Calculated properties

r²SCAN predicts that GdCo2RuB2 (space group Cmmm, No. 65) has an E_f of -0.41 eV atom⁻¹.

r²SCAN predicts that Ba10O (space group P-4, No. 81) (spin polarization neglected) has a calculated E_gap of 0.00 eV.